DFT results

| formula | space group | theory | result |
|---|---|---|---|
| LiBiF6 | R-3 | DFT (r2SCAN) | average phonon frequency of the Li atoms 321 cm^-1; average phonon frequency of the Bi atoms 153 cm^-1; average phonon frequency of the F atoms 289 cm^-1 |
| LiDyS2 | No. 166 | DFT (r2SCAN) | average phonon frequency of the Li atoms 191 cm^-1; average phonon frequency of the Dy atoms 109 cm^-1; average phonon frequency of the S atoms 229 cm^-1 |